DFT results

r2SCAN+rVV10 gives orthorhombic K₃VS₄ (potassium tetrathiovanadate(V)) (Pnma, orthorhombic) an electron effective mass m* of 3.00 m₀.

r²SCAN predicts that hexagonal Tc₃Pt (P6₃/mmc, hexagonal) has a Fermi-level DOS projected onto Tc 4d orbitals (per eV per Tc atom) of 0.36 and a Fermi-level DOS projected onto Pt 5d orbitals (per eV per Pt atom) of 0.10.

r2SCAN+U gives triclinic CoCr₃P₆Te₂O₂₄ (P1, triclinic) an electric field gradient Vzz at Co of 6.22 ×10²¹ V/m², an EFG asymmetry (Co) of 0.21, a magnitude of the Co quadrupole coupling constant of 63.1 MHz and a highest nuclear quadrupole resonance frequency of cobalt of 13.5 MHz.

r²SCAN predicts that Rb2Au3Tl (Pmma) has a g(EF) of 0.092 per eV per atom.